Simulation summary

According to LAK on r²SCAN geometries, an O atom (bonded to 2 In and 1 Ga at 1.89 to 2.13 Å) in amorphous In-Ga-Zn-O (In:Ga:Zn = 4:1:1) (defect-free, quenched sample 1) (remark: such values missed their lab check; a learned potential made the glass) has a NQCC C_Q for ¹⁷O of 5.37 MHz.
At the HSE06 on r²SCAN geometries level, an O atom (bonded to 1 In, 1 Ga and 1 Zn; 3.59 Å from the defect) at an O vacancy (charge 0; the missing O was bonded to 2 Ga and 1 Zn; nearest metals Ga at 2.1 Å, Ga at 2.4 Å, Zn at 2.6 Å, In at 3.6 Å and In at 3.6 Å) in a-InGaZnO₄ (low density, 4.75 g/cc) (remark: such values missed their lab check; a learned potential made the glass) shows a NQCC C_Q for ¹⁷O of 4.96 MHz.
At the r²SCAN with semicore states level, an O atom (bonded to 1 In and 2 Zn at 1.91 to 2.07 Å) in amorphous oxide of In and Zn in the atomic ratio 1:2 (defect-free, quenched sample 1) (remark: such values missed their lab check; a learned potential made the glass) shows a NQCC C_Q for ¹⁷O of 3.74 MHz.
At the DFT-r2SCAN level, an O atom (bonded to 2 In, 1 Ga and 1 Zn; 3.46 Å from the defect) at an O vacancy (charge 0; the missing O was bonded to 3 In; nearest metals In at 1.3 Å, In at 2.2 Å, In at 3.0 Å, Zn at 3.3 Å and In at 3.3 Å) in amorphous In-Ga-Zn-O (In:Ga:Zn = 5:1:6) (remark: such values missed their lab check; a learned potential made the glass; includes a lasting rearrangement of the glass) shows a NQCC C_Q for ¹⁷O of -1.82 MHz and an EFG asymmetry parameter η of 0.18.
At the HSE06 on r²SCAN geometries level, an O atom (bonded to 1 In and 3 Zn at 1.94 to 2.22 Å) in amorphous In-Ga-Zn-O (In:Ga:Zn = 1:1:2) (defect-free, quenched sample 2) (remark: such values missed their lab check; a learned potential made the glass) shows a NQCC C_Q for ¹⁷O of 2.27 MHz.
At the HSE06 on r²SCAN geometries level, an O atom (bonded to 2 In and 1 Ga; 1.65 Å from the defect) at interstitial H (charge -1; as a hydroxyl; nearest metals In at 2.6 Å, Ga at 2.7 Å, In at 2.8 Å, In at 2.9 Å and In at 2.9 Å) in amorphous In-Ga-Zn-O (In:Ga:Zn = 2:2:1) (remark: such values missed their lab check; a learned potential made the glass; the structure isn't a minimum in HSE06; metals trap two of the electrons, and in HSE06 such forms are almost never as stable as charge +1; includes a lasting rearrangement of the glass) shows a NQCC C_Q for ¹⁷O of -4.45 MHz.
At the HSE06 on r²SCAN geometries level, an O atom (bonded to 3 In; 3.70 Å from the defect) at interstitial H (charge -1; as a hydroxyl; nearest metals Zn at 2.6 Å, In at 2.7 Å, In at 2.7 Å, Zn at 2.9 Å and In at 2.9 Å) in amorphous In-Ga-Zn-O (In:Ga:Zn = 2:1:2) (remark: such values missed their lab check; a learned potential made the glass; it may ionize in a larger cell; metals trap two of the electrons, and in HSE06 such forms are almost never as stable as charge +1) shows a NQCC C_Q for ¹⁷O of 5.06 MHz.
According to HSE06 on r²SCAN geometries, an O atom (bonded to 1 Ga and 2 Zn; 2.93 Å from the defect) at an O vacancy holding two H (charge +2; as one H on metal and a hydroxyl; the missing O was bonded to 1 In, 1 Ga and 2 Zn; nearest metals Ga at 1.9 Å, Zn at 2.0 Å, Zn at 2.2 Å, In at 3.1 Å and Ga at 3.5 Å) in amorphous In-Ga-Zn oxide (In:Ga:Zn = 1:3:6) (remark: such values missed their lab check; a learned potential made the glass) has a NQCC C_Q for ¹⁷O of 4.91 MHz.
At the LAK on r²SCAN geometries level, an O atom (bonded to 2 In and 1 Ga; 2.23 Å from the defect) at interstitial H (charge +1; as a hydroxyl; nearest metals In at 2.5 Å, In at 2.7 Å, In at 2.7 Å, In at 2.9 Å and In at 3.2 Å) in amorphous oxide of In and Ga in the atomic ratio 3:1 (remark: such values missed their lab check; a learned potential made the glass) shows a NQCC C_Q for ¹⁷O of 4.57 MHz.
According to HSE06 on r²SCAN geometries, an O atom (bonded to 2 Ga and 1 Zn; 3.05 Å from the defect) at interstitial H (charge -1; as H on metal; nearest metals Zn at 1.7 Å, Zn at 1.7 Å, Ga at 2.8 Å, Ga at 3.0 Å and Ga at 3.4 Å) in amorphous In-Ga-Zn-O (In:Ga:Zn = 1:3:2) (remark: such values missed their lab check; a learned potential made the glass; usually not the lowest form at this charge) has a NQCC C_Q for ¹⁷O of -5.21 MHz.
According to DFT-r2SCAN, an O atom (bonded to 1 In, 1 Ga and 2 Zn at 1.91 to 2.11 Å) in amorphous In-Ga-Zn-O (In:Ga:Zn = 3:1:2) (defect-free, quenched sample 1) (remark: such values missed their lab check; a learned potential made the glass) has a NQCC C_Q for ¹⁷O of 1.69 MHz and an EFG asymmetry parameter η of 0.57.
At the LAK on r²SCAN geometries level, an O atom (bonded to 3 Zn at 1.85 to 1.94 Å) in amorphous oxide of In and Zn in the atomic ratio 1:3 (defect-free, quenched sample 4) (remark: such values missed their lab check; a learned potential made the glass; the sign means little, as η is near 1) shows a NQCC C_Q for ¹⁷O of -1.98 MHz.
According to LAK on r²SCAN geometries, an O atom (bonded to 4 In; 3.48 Å from the defect) at interstitial H (charge -1; as a hydroxyl; nearest metals In at 2.3 Å, In at 2.6 Å, In at 2.7 Å, In at 2.8 Å and In at 3.0 Å) in non-crystalline In₂O₃ (remark: such values missed their lab check; a learned potential made the glass; it may ionize in a larger cell; metals trap two of the electrons, and in HSE06 such forms are almost never as stable as charge +1; includes a lasting rearrangement of the glass) has a NQCC C_Q for ¹⁷O of -1.05 MHz.
According to LAK on r²SCAN geometries, an O atom (bonded to 2 In and 2 Zn; 3.44 Å from the defect) at interstitial H (charge -1; as H on metal; nearest metals Ga at 1.6 Å, Zn at 2.0 Å, In at 2.7 Å, Zn at 3.0 Å and Zn at 3.3 Å) in amorphous In-Ga-Zn-O (In:Ga:Zn = 4:2:3) (remark: such values missed their lab check; a learned potential made the glass; usually not the lowest form at this charge; the sign means little, as η is near 1) has a NQCC C_Q for ¹⁷O of -2.03 MHz.
According to LAK on r²SCAN geometries, an O atom (bonded to 1 Ga and 2 Zn at 1.82 to 2.01 Å) in amorphous oxide of Ga and Zn in the atomic ratio 5:1 (defect-free, quenched sample 1) (remark: such values missed their lab check; a learned potential made the glass) has a NQCC C_Q for ¹⁷O of 5.97 MHz.
At the HSE06 on r²SCAN geometries level, an O atom (bonded to 2 In, 1 Ga and 1 Zn; 2.64 Å from the defect) at an O vacancy holding two H (charge +2; as one H on metal and a hydroxyl; the missing O was bonded to 3 In and 1 Ga; nearest metals Ga at 1.7 Å, In at 2.3 Å, In at 2.6 Å, In at 2.9 Å and In at 3.3 Å) in amorphous In-Ga-Zn oxide (In:Ga:Zn = 3:1:1) (remark: such values missed their lab check; a learned potential made the glass) shows a NQCC C_Q for ¹⁷O of 1.43 MHz.
At the LAK on r²SCAN geometries level, an O atom (bonded to 3 Ga; to 2 Ga without the defect; 3.22 Å from the defect) at interstitial H (charge -1; as H on metal; nearest metals Ga at 1.7 Å, Ga at 1.8 Å, Ga at 3.2 Å, Ga at 3.3 Å and Ga at 3.6 Å) in amorphous oxide of Ga and Zn in the atomic ratio 2:1 (remark: such values missed their lab check; a learned potential made the glass; usually not the lowest form at this charge; includes a lasting rearrangement of the glass) shows a NQCC C_Q for ¹⁷O of 5.15 MHz.
According to HSE06 on r²SCAN geometries, an O atom (bonded to 1 In, 1 Ga and 1 Zn; 3.58 Å from the defect) at interstitial H (charge -1; as a hydroxyl; nearest metals Ga at 2.3 Å, In at 2.5 Å, Ga at 2.6 Å, In at 2.8 Å and Ga at 2.9 Å) in amorphous In-Ga-Zn oxide (In:Ga:Zn = 1:2:1) (remark: such values missed their lab check; a learned potential made the glass; it may ionize in a larger cell; metals trap two of the electrons, and in HSE06 such forms are almost never as stable as charge +1; includes a lasting rearrangement of the glass) has a NQCC C_Q for ¹⁷O of 4.75 MHz.
At the LAK on r²SCAN geometries level, an O atom (bonded to 1 In and 3 Ga; 2.64 Å from the defect) at interstitial H (charge -1; as H on metal; nearest metals Ga at 1.7 Å, Ga at 2.2 Å, In at 2.3 Å, In at 2.9 Å and Ga at 3.1 Å) in amorphous oxide of In and Ga in the atomic ratio 1:1 (remark: such values missed their lab check; a learned potential made the glass; usually not the lowest form at this charge; includes a lasting rearrangement of the glass) shows a NQCC C_Q for ¹⁷O of 2.63 MHz.
According to HSE06 on r²SCAN geometries, an O atom (neighbours Ga at 1.86 Å (which has 4 O), In at 2.04 Å (5 O), In at 2.13 Å (6 O); 3.12 Å from the defect) at an O vacancy holding one H (charge -1; as H on metal; the missing O was bonded to 2 In and 1 Ga; nearest metals In at 1.8 Å, In at 2.2 Å, Ga at 2.9 Å, Ga at 3.2 Å and Ga at 3.2 Å) in amorphous oxide of In and Ga in the atomic ratio 2:1 (remark: such values missed their lab check; a learned potential made the glass; it may ionize in a larger cell; metals trap two of the electrons, and in HSE06 such forms are almost never as stable as charge +1) has a NQCC C_Q for ¹⁷O of 5.65 MHz and an EFG asymmetry parameter η of 0.71.
At the DFT-r2SCAN level, an O atom (bonded to 3 In and 1 Zn at 2.08 to 2.27 Å) in amorphous In-Ga-Zn-O (In:Ga:Zn = 1:1:4) (defect-free, quenched sample 3) (remark: such values missed their lab check; a learned potential made the glass; the sign means little, as η is near 1) shows a NQCC C_Q for ¹⁷O of 2.17 MHz and an EFG asymmetry parameter η of 0.93.
At the DFT-r2SCAN level, an O atom (neighbours Ga at 1.87 Å (which has 5 O), In at 2.06 Å (5 O), In at 2.12 Å (5 O); 2.68 Å from the defect) at an O vacancy holding two H (charge 0; as two H on metals; the missing O was bonded to 3 In and 1 Zn; nearest metals In at 1.9 Å, In at 2.5 Å, In at 2.5 Å, Zn at 2.6 Å and In at 3.6 Å) in amorphous In-Ga-Zn oxide (In:Ga:Zn = 5:1:3) (remark: such values missed their lab check; a learned potential made the glass) shows a NQCC C_Q for ¹⁷O of -4.71 MHz and an EFG asymmetry parameter η of 0.75.